Calculated properties

Task: estimate the ωB97M-V/C-PCM//B3LYP-D4 result for the aqueous Ga(OH)2(H2O)-AsH2 + OH⁻ reaction (Ga–As cleavage, GaAs cluster model) (hydrolytic pathway, 1 M etchant, 3 added explicit waters) (remark: this method missed its lab check; the change with temperature is unreliable; the metal has fewer neighbors than in many solids, so may react far more easily than its film; the metal may hold too few waters; ωB97M-V's barriers on metals are below measured ones).
Answer: common logarithm of the transition-state theory (TST) rate per bond per second in 1 molar etchant at 80 °C 1.2

Q: What does DLPNO-CCSD(T)/CBS//B3LYP-D4 plus ωB97M-V/SMD solvation give for F⁻-induced Si–N bond scission in Si(NH2)(OH)2-NH2 (a cluster representing silicon nitride) in water (3 additional explicit H₂O, etchant at 1 mol L⁻¹, associative reaction path) (remark: this method missed its lab check; the change with temperature is unreliable; ωB97M-V's Si-N barriers are far below those from measured etch rates)?
A: The common logarithm of the transition-state theory (TST) rate per bond per second in 1 molar etchant at 80 °C is 1.6.

Task: estimate the PBE0-D3(BJ)/SMD//B3LYP-D4 result for aqueous-phase Si–H scission by HF2⁻ in the SiH(SiH3)2-H cluster model of Si (no further explicit waters, etchant at 1 mol/L, associative path) (remark: this method missed its lab check; the change with temperature is unreliable; with so few waters the separated reactants lie too high, so the etchant seems too reactive).
Answer: common logarithm of the transition-state theory (TST) rate per bond per second in 1 molar etchant at 80 °C -0.4

Task: estimate the PBE0-D3(BJ)/SMD//B3LYP-D4 result for Si–N bond cleavage in Si(OH)3-NHBH2 (a cluster model of SiBN) by F⁻ in aqueous solution (3 additional explicit H₂O, etchant at 1 mol L⁻¹, associative reaction path) (remark: this method missed its lab check; the change with temperature is unreliable; ωB97M-V's Si-N barriers are far below those from measured etch rates).
Answer: common logarithm of the transition-state theory (TST) rate per bond per second in 1 molar etchant at 80 °C -2.5

Q: What does PBE0-D3(BJ)/SMD//B3LYP-D4 give for the aqueous cleavage of the Si-O bond of SiH(OSiH3)2-OSiH3 (a cluster model of hydrogen silsesquioxane) by acid hydrolysis with H3O⁺ (3 additional explicit H₂O, etchant at 1 mol L⁻¹, associative reaction path) (remark: this method missed its lab check; the change with temperature is unreliable; probably too high, as the hydronium must stay beside the bond)?
A: The common logarithm of the transition-state theory (TST) rate per bond per second in 1 molar etchant at 80 °C is -2.0 and the common logarithm of the transition-state theory (TST) rate per bond per second in 1 molar etchant at 160 °C is -1.2.

Q: What does PBE0-D3(BJ)/SMD//B3LYP-D4 give for the aqueous cleavage of the Si-O bond of SiF3-OSi(OH)3 (a cluster model of SiO2) by H3PO4 (3 further explicit waters, etchant at 1 mol/L, associative path) (remark: this method missed its lab check; the change with temperature is unreliable)?
A: The common logarithm of the transition-state theory (TST) rate per bond per second in 1 molar etchant at 80 °C is 4.3 and the common logarithm of the transition-state theory (TST) rate per bond per second in 1 molar etchant at 160 °C is 3.6.

Task: estimate the PBE0-D3(BJ)/SMD//B3LYP-D4 result for the oxidation by aqueous H2O2 of the Si–Si bond in silicon modeled as a SiH(OH)2–SiH3 cluster (3 additional explicit water molecules, 1 M etchant, stepwise oxidation) (remark: this method missed its lab check; the change with temperature is unreliable).
Answer: common logarithm of the transition-state theory (TST) rate per bond per second in 1 molar etchant at 80 °C -0.8

Task: estimate the LC-ωPBE-D3(BJ)/SMD//B3LYP-D4 result for the aqueous Ge(OH)3-SiH3 + OH⁻ reaction (Ge–Si cleavage, SiGe cluster model) (3 additional explicit H₂O, etchant at 1 mol L⁻¹, associative reaction path) (remark: this method missed its lab check; the change with temperature is unreliable; ωB97M-V's barriers for Ge and SiGe are far above those from measured etch rates).
Answer: common logarithm of the transition-state theory (TST) rate per bond per second in 1 molar etchant at 80 °C -2.7